Calculated properties

LaMg4Si2 (P42/mnm) by r2SCAN meta-GGA => bulk modulus B 60 GPa
PdNb2O6 (C2/c) by r2SCAN meta-GGA => V_zz at the Nb nucleus 4.74 ×10²¹ V/m², EFG asymmetry parameter η at the Nb site 0.63, magnitude of C_Q(Nb) 36.7 MHz, highest Nb NQR frequency 5.91 MHz
LaIrCN (P4/nmm) by r2SCAN meta-GGA => optical reflectivity R at 450 nm 41 %, optical reflectivity R at 550 nm 33 %, optical reflectivity R at 633 nm 28 %, optical reflectivity R at 650 nm 27 %
Mn3Rh4Sn (I4/mmm) by r2SCAN meta-GGA => unscreened free-electron (Drude) plasma energy 4.11 eV, smallest eigenvalue of the unscreened plasma frequency tensor 4.00 eV, solar absorptance α_s (opaque) 46 %, VLT (10 nm film) 26 %, hyperbolic bandwidth 0.00 eV, mean ε2 over 800–2500 nm (interband only, no Drude term) 26
ordered SrCu2As0.5P1.5 (P-4m2) by r2SCAN meta-GGA => interband part of Im ε(ω) at a photon energy of 0.5 eV 36, interband part of Im ε(ω) at a photon energy of 0.75 eV 20, interband part of Im ε(ω) at a photon energy of 1 eV 14, interband part of Im ε(ω) at a photon energy of 1.25 eV 6.3, interband part of Im ε(ω) at a photon energy of 1.5 eV 4.4, interband part of Im ε(ω) at a photon energy of 2 eV 3.7
Ba2Ag2CuMgF14 (P-1) by r²SCAN+U => average atomic basin volume of silver from Bader analysis 12.3 Å³, average atomic basin volume of barium from Bader analysis 23.0 Å³, average atomic basin volume of copper from Bader analysis 8.9 Å³, average atomic basin volume of magnesium from Bader analysis 5.1 Å³, average atomic basin volume of fluorine from Bader analysis 13.5 Å³
W2Co3Pt4 (C2/m) by r2SCAN meta-GGA => first-neighbor distance r(W–Co) 2.55 Å, first-neighbor distance r(Co–Pt) 2.60 Å
CaPd2Ge (Cmcm) by r2SCAN meta-GGA => unscreened free-electron (Drude) plasma energy 4.47 eV, smallest eigenvalue of the unscreened plasma frequency tensor 2.18 eV, lowest-energy plasmon 11.49 eV, localised surface plasmon Q factor (−ε_1/ε_2) for 633 nm light 0.37, solar absorptance α_s (opaque) 42 %, VLT (10 nm film) 34 %